Calculated properties

the triclinic SnCdAg$_{2}$Te$_{2}$Se$_{2}$ (010) surface (space group P1, No. 1) was studied in r²SCAN, where its surface energy γ equals 0.3 J/m2.
Within r²SCAN, the tetragonal PbPd$_{2}$La$_{2}$ (221) surface (space group P4/mbm, No. 127) is found to have a surface energy γ of 1.0 J/m2.
the tetragonal Zr$_{3}$Ge$_{2}$ (221) surface (space group P4/mbm, No. 127) was studied in r2SCAN+rVV10, where its surface energy γ equals 2.1 J/m2.
Within r²SCAN, a (015)-oriented surface of BaNd2CoO5 (space group Immm) is found to have a surface energy γ of 0.9 J/m2.
the rhombohedral SbN$_{9}$ (11$\bar{2}$0) surface (space group R$\bar{3}$, No. 148) was studied in r2SCAN+rVV10, where its surface energy γ equals 0.2 J/m2.
the trigonal Zr$_{6}$Hf$_{2}$N (0001) surface (space group P$\bar{3}$m1, No. 164) was studied in r²SCAN, where its surface energy γ equals 1.9 J/m2.
the rhombohedral Ag$_{6}$Pd (0001) surface (space group R$\bar{3}$m, No. 166) was studied in r²SCAN, where its surface energy γ equals 1.1 J/m2.
Within r²SCAN, the γ-Ca$_{2}$SiO$_{4}$ (011) surface (space group Pnma, No. 62) is found to have a surface energy γ of 1.2 J/m2.
Within r²SCAN, the cubic Ga$_{7}$Ni$_{3}$ (211) surface (space group Im$\bar{3}$m, No. 229) (nonmagnetic calculation) is found to have a surface energy γ of 1.3 J/m2.
The (310) surface of ThRhSb (space group F-43m) was studied in r²SCAN, where its surface energy γ equals 1.2 J/m2.
the tetragonal Zn$_{3}$P$_{2}$S$_{8}$ (110) surface (space group P$\bar{4}$n2, No. 118) was studied in r²SCAN (remark: may be polar), where its surface energy γ equals 0.4 J/m2.
Within r2SCAN+rVV10, the tetragonal AlGaAg$_{2}$Te$_{4}$ (101) surface (space group I$\bar{4}$, No. 82) is found to have a surface energy γ of 0.4 J/m2.
Within r²SCAN, the rhombohedral MgKAsO$_{4}$ (0001) surface (space group R$\bar{3}$, No. 148) is found to have a surface energy γ of 0.2 J/m2.
the orthorhombic Al$_{2}$Mo (010) surface (space group Cmcm, No. 63) was studied in r²SCAN, where its surface energy γ equals 1.8 J/m2.
The (105) surface of Fe15GaGe4 (space group P4/mmm) was studied in r²SCAN, where its surface energy γ equals 2.1 J/m2.
The (10-11) surface of Ca2Rh3Zn (space group R-3m) was studied in r²SCAN, where its surface energy γ equals 1.4 J/m2.
Within r²SCAN, the tetragonal PbMoTi$_{2}$ (001) surface (space group P4/mmm, No. 123) is found to have a surface energy γ of 1.1 J/m2.
Within r²SCAN, the orthorhombic AlNi$_{9}$La$_{2}$ (111) surface (space group Cmmm, No. 65) is found to have a surface energy γ of 1.8 J/m2.
the tetragonal Au$_{3}$Sc$_{2}$Ca (001) surface (space group P4/mmm, No. 123) was studied in r²SCAN, where its surface energy γ equals 1.1 J/m2.
Within r²SCAN, the (103) surface of Ta2Mo3 (space group I4/mmm) is found to have a surface energy γ of 3.3 J/m2.
the orthorhombic GaHo$_{3}$S$_{6}$ (110) surface (space group Cmc2$_{1}$, No. 36) was studied in r²SCAN, where its surface energy γ equals 0.6 J/m2.
Within r2SCAN+rVV10, the monoclinic Sc$_{6}$Te$_{2}$Se (001) surface (space group C2/m, No. 12) is found to have a surface energy γ of 1.0 J/m2.
the orthorhombic BaCsI$_{3}$ (101) surface (space group Pnma, No. 62) was studied in r2SCAN+rVV10, where its surface energy γ equals 0.2 J/m2.
Within r²SCAN, the (12-32) surface of Sr14Sn3As12 (space group R3) (remark: may be polar) is found to have a surface energy γ of 0.7 J/m2.